Computed values

Q: What does GGA-PBE give for monoclinic Na6ZnAlSn (#12) (2 + 2 superlattice)?
A: The average nearest-neighbor distance for tin atoms is 2.603 Å and the average nearest-neighbor distance for aluminum atoms is 2.468 Å.